* thermal atomic layer deposition of Mo on Mo(321) from MoCl₅ and CH₃OH, with MoCl₅ dosed first, doses: 10 Pa for 2 s then 100 Pa for 10 s, with 5 s purges: a mean-field microkinetic model on RPBE//rev-vdW-DF2 (worse than guessing on published processes) (remark: this model missed its lab check; every site acts as a step edge in the model; etching; that may be false, as this functional puts deposition too far uphill; etching may be this functional's error) net Mo growth per cycle at 300 °C -0.95 atoms/nm², net Mo growth per cycle at 400 °C -31000 atoms/nm²